Task: estimate the DFT (r2SCAN) result for an O atom (bonded to 3 In and 1 Zn; 2.70 Å from the defect) at an O vacancy holding one H (charge +1; as H on metal; the missing O was bonded to 2 In, 1 Ga and 1 Zn; nearest metals Ga at 1.7 Å, In at 2.2 Å, In at 2.3 Å, Zn at 2.7 Å and Ga at 3.2 Å) in a-InGaZnO (In:Ga:Zn = 3:1:1) (remark: not checked against measurements; a learned potential made the glass; includes a lasting rearrangement of the glass; without the cell's charged background, about 0.2 eV higher per unit of positive charge; with the core hole its sign may differ).
Answer: O 1s XPS binding energy shift (initial-state approximation) referenced to the mean of all O sites in the defect-free film 0.52 eV and initial-state O 1s core-level binding energy shift relative to the same atom in the defect-free structure -0.01 eV